TaTi3Cu3 (P6mm)
functional: PET-OMAD-S (machine-learned potential)
transverse wave speed c_T in a polycrystalline solid: 2.719 km s⁻¹
elastic Debye temperature θ_D: 372.5 K

MgNi2Pd2Ag4 (Immm)
functional: SevenNet-l3i5 (machine-learned potential)
transverse wave speed c_T in a polycrystalline solid: 1.892 km s⁻¹
elastic Debye temperature θ_D: 253.2 K

Ru2CoCuAl4 (P4mm)
functional: PBEsol
transverse wave speed c_T in a polycrystalline solid: 3.737 km s⁻¹
elastic Debye temperature θ_D: 531.0 K

CoPt2Cu4 (P1)
functional: EAM (force field)
transverse wave speed c_T in a polycrystalline solid: 1.902 km s⁻¹
elastic Debye temperature θ_D: 278.8 K

Sc3MnAl3Si2 (P-62m)
functional: PBEsol
remark: not the ground state
transverse wave speed c_T in a polycrystalline solid: 4.564 km s⁻¹
elastic Debye temperature θ_D: 590.5 K

NaLi2Nb3Rh3In3 (Imm2)
functional: SevenNet-l3i5 (machine-learned potential)
transverse wave speed c_T in a polycrystalline solid: 1.519 km s⁻¹
elastic Debye temperature θ_D: 201.5 K

Nb5VCr2 (C2)
functional: PET-OMat-S (machine-learned potential)
transverse wave speed c_T in a polycrystalline solid: 1.731 km s⁻¹
elastic Debye temperature θ_D: 232.2 K

La4SbSe2S (Fmmm)
functional: PET-MAD-S 1.6 (machine-learned potential)
transverse wave speed c_T in a polycrystalline solid: 2.313 km s⁻¹
elastic Debye temperature θ_D: 249.1 K

Ag2In4AsPTe4 (C222)
functional: BEEF-vdW
transverse wave speed c_T in a polycrystalline solid: 1.648 km s⁻¹
elastic Debye temperature θ_D: 170.8 K

Al5GaN2As4 (Cm)
functional: PET-OMAD-S (machine-learned potential)
transverse wave speed c_T in a polycrystalline solid: 3.107 km s⁻¹
elastic Debye temperature θ_D: 392.5 K

Rb4NaAgLi2Te4 (I-42m)
functional: PBEsol
transverse wave speed c_T in a polycrystalline solid: 1.562 km s⁻¹
elastic Debye temperature θ_D: 162.0 K

Fr3CsH4O4 (P1)
functional: PBEsol
transverse wave speed c_T in a polycrystalline solid: 1.296 km s⁻¹
elastic Debye temperature θ_D: 163.0 K

Li4CaSc3 (Cmmm)
functional: r²SCAN
transverse wave speed c_T in a polycrystalline solid: 3.009 km s⁻¹
elastic Debye temperature θ_D: 348.3 K

Cu4Hg2Si2Te3S5 (Pm)
functional: PET-MAD-S 1.6+D3(BJ) (machine-learned potential)
transverse wave speed c_T in a polycrystalline solid: 1.908 km s⁻¹
elastic Debye temperature θ_D: 228.0 K

Fe5PtPd4 (P4/mmm)
functional: PBEsol
transverse wave speed c_T in a polycrystalline solid: 2.916 km s⁻¹
elastic Debye temperature θ_D: 409.6 K

LaYSc2Zn2In2 (P-4m2)
functional: PBEsol
transverse wave speed c_T in a polycrystalline solid: 2.150 km s⁻¹
elastic Debye temperature θ_D: 251.3 K